Calculations on the initial uptake of MoCl5 after the inhibitor iodoethane (100 Pa; a full layer wherever it stays) on pristine W(110) compared with an amorphous Si3N4 surface carrying 4.3 NH2 and 4.3 NH groups per nm² (10 Pa precursor partial pressure) with transition-state theory on r2SCAN+rVV10 (no better than guessing on published processes) (remark: this method missed its lab check on sticking probabilities; first steps on ideal surfaces, not a film's selectivity; one patch of a glass that a learned potential made; the limits are for a further step that takes 1 s or no time; the slab has a lower form; this approach missed its lab check on selectivity; uptake on Si3N4 may be too high; uptake on W(110) is rough) yield a lower bound on log10 of the ratio of uptake rates, W(110) to Si3N4, at 550 °C of -2.7 and an upper limit of log10(R_W(110)/R_Si3N4) for uptake at 550 °C of 0.5.